Formula, Space group, Case, Theory, Remark, Result
Sn4ZrS4Se6, "P3m1, no. 156", "Sb incorporated on the Se sublattice (Sb_Se) (site 4 of 6), substituted fraction x = 1/18", TM, "doubtful: the moment doesn't fit the electron count, so bands are partly filled on this k-mesh", net spin magnetisation per cell 0.760 μB; largest on-site spin moment 0.117 μB
SrI4, "P-1, no. 2", "neutral vacant I site (Va_I) (next to 2 I and 1 Sr), calculated in a cell of 30 atoms", optB88-vdW, "doubtful: the moment doesn't fit the electron count, so bands are partly filled on this k-mesh", net spin magnetisation per cell 0.765 μB; largest on-site spin moment 0.197 μB
Pb4F7I, "Cmcm, no. 63", "neutral I-on-Pb antisite defect (I_Pb) (8-fold site), calculated in a cell of 24 atoms", mBEEF, doubtful: the cell's symmetry or starting geometry may have kept it from a lower structure, net spin magnetisation per cell 3 μB; largest on-site spin moment 1.628 μB
ZrCdRbF7, "Cmcm, no. 63", "Bi incorporated on the Cd sublattice (Bi_Cd), substituted fraction x = 1/4", AK13, -, net spin magnetisation per cell 1 μB; largest on-site spin moment 0.532 μB
scheelite-type CaMoO4, I41/a, "Hf substituting for Ca, 1 in 4", r2SCAN meta-GGA, -, net spin magnetisation per cell 2 μB
delafossite CuLaO2, -, "Nb incorporated on the La sublattice (Nb_La), substituted fraction x = 1/8", DFT (PBEsol), doubtful, net spin magnetisation per cell 0.185 μB; largest on-site spin moment 0.159 μB
cesium calcium iodide, "R-3c, no. 167", "Se incorporated on the I sublattice (Se_I), substituted fraction x = 1/18", mTASK, -, net spin magnetisation per cell 1 μB; largest on-site spin moment 0.555 μB
MgCN2, R-3m, "Co substituting for Mg, 1 in 16", DFT (PBEsol), doubtful: two programs disagree under PBEsol, net spin magnetisation per cell 3 μB; largest on-site spin moment 2.460 μB